Computed values

## P on Si's site with added H near the interface of SiO2 on Si(001), 2.7 Å into the Si from interface 1
HSE results
remark: one site in one model; a metastable level; includes a wider rearrangement of the stack; its depth differs with its charge; this method missed its lab check
(+2/+1) charge transition level above the Si VBM: 0.35 eV